DFT results

At the RPBE//r2SCAN+rVV10 level, the reaction O-W(NtBu)2(NMe2)* + H → O-W(NtBu)2(NMeCH2)* + H2 (hydrogen abstraction by a radical; following O-H* + W(NtBu)2(NMe2)2 → O-W(NtBu)2(NMe2)* + HNMe2; the grafted W is bonded to one O of the surface) on α-cristobalite SiO2(101) with 4.9 single silanols per nm² (1.63 nm² cell) (remark: not checked against measurements) shows a reaction energy after byproduct desorption, relative to the separated reactants of -0.69 eV, a ΔE_rxn from separated reactants to products still adsorbed on the surface of -0.67 eV and an energy cost of releasing the product molecule from the surface into the gas phase of -0.02 eV.

According to rev-vdW-DF2, the reaction Ru(Me-amd)(CO)* → Ru(CO)* + Me-amd* on Ru(10-15) precovered with 11.8 O per nm² (1.35 nm² cell, Me-amd: N,N'-dimethylacetamidinate) (remark: this method puts whole depositions too far uphill; the layer rearranges into a higher form than its reference, and a lower one may exist; the search may have missed a lower arrangement of the layer) has a surface reaction energy ΔE, each adsorbate in its own cell of -1.51 eV.

At the r2SCAN+rVV10 level, the etch step (*Si)2SiBr2 → the surface without it + SiBr2(g) (SiBr2 leaving; once the site has reacted with 1 Br2) on dimer-reconstructed Si(100)-(2×1) surface with each dimer atom capped by one Br (1.18 nm² supercell) (remark: not checked against measurements; includes the strain of a crowded layer; one ligand starts as a bridge to another atom; other bonds change too) shows a reaction energy with the adsorbed products as the final state of 0.38 eV.

At the rev-vdW-DF2 level, cleavage of hydrogen from surface-bound PH3, with PH2 and H both staying adsorbed, on Ni2Al3(10-11) terminated by aluminum (remark: not checked against measurements) shows a surface reaction energy ΔE, each adsorbate in its own cell of -1.14 eV.

At the RPBE//rev-vdW-DF2 level, the reaction C2H4* → 2 CH2* on Al-terminated D023-ZrAl3(110) (remark: not checked against measurements) shows a surface reaction energy ΔE, each adsorbate in its own cell of -0.53 eV.

According to rev-vdW-DF2//r2SCAN+rVV10, the reaction N-SiH2Cl* + N → N-SiHCl* + NH (hydrogen abstraction by a radical; following N-H* + SiH2Cl2 → N-SiH2Cl* + HCl; the grafted Si is bonded to one NH of the surface) on (0001) face of β-Si3N4 bearing 6.0 NH2 and 6.0 NH per 100 Å² (cell area 1.50 nm²) (remark: not checked against measurements) has a reaction energy after byproduct desorption, relative to the separated reactants of 0.21 eV, a ΔE_rxn from separated reactants to products still adsorbed on the surface of -0.03 eV and an energy cost of releasing the product molecule from the surface into the gas phase of 0.23 eV.

According to RPBE//r2SCAN+rVV10, the etch step (*C)2(*CH)CH → the surface without it + CH2(g) (CH2 leaving, with its neighbour's H) on diamond(100)-(2×1), with one H on each dimer atom (1.01 nm² cell) (remark: r2SCAN+rVV10 missed its lab check on desorption; for the first to leave a perfect terrace; its electronic state is in doubt; other bonds change too) has a ΔEr for forming the separated products of 9.73 eV.

At the RPBE//r2SCAN+rVV10 level, the reaction SiH3* → SiH2* + H* (decomposition of an adsorbed fragment; the group's H moves to a surface Ge atom that is three or more bonds from its site, and its Si atom bonds to a surface Ge atom that is two bonds from its site) at the two atoms of one dimer (Ge-SiH3 and Ge-H) on otherwise clean Ge(001)-2×1, strained by +1.5% in its plane (2.64 nm² cell) (remark: not checked against measurements) shows an energy of reaction to the product, lowest-energy site found of 0.08 eV.

According to r2SCAN on r2SCAN+rVV10 geometries, the reaction Si-Si + NH3 → Si-NH2 + H-Si of one molecule with one Si-Si bond in amorphous Si40O70 (SiOₓ, x = 1.75) (at one 2.37 Å bond selected for low transition-state energy, attacked Si coordinated by 2 O and 2 Si, leaving Si by 3 O and 1 Si, its other bonds at 103°, 112° and 117° to the breaking bond) (remark: the same calculation in r2SCAN+rVV10 missed its lab check on reaction energies; the glass is a bond-switching model; other bonds change too) has a reaction energy relative to the gas-phase molecule and the pristine glass (negative = exothermic) of -0.03 eV.

At the rev-vdW-DF2 level, the reaction AlCpCl2* → AlCpCl* + Cl* on Al-terminated NiAl(100) (remark: this method puts whole depositions too far uphill; an adsorbate's ring lies on the surface, and has nearly left its metal) shows a surface reaction energy ΔE, each adsorbate in its own cell of -0.22 eV.

According to RPBE//rev-vdW-DF2, cleavage of chlorine from surface-bound SiCl3CH3, with SiCl2CH3 and Cl both staying adsorbed, on Mo5Si3(110) terminated by silicon (remark: not checked against measurements) has a surface reaction energy ΔE, each adsorbate in its own cell of -0.62 eV.

According to r2SCAN+rVV10//rev-vdW-DF2, the bond-breaking step that turns adsorbed CNH2 into adsorbed CNH plus hydrogen adatom on Al/Ru-terminated RuAl(110) (remark: not checked against measurements; the slab's lower magnetic state isn't used) has a surface reaction energy ΔE, each adsorbate in its own cell of -0.02 eV.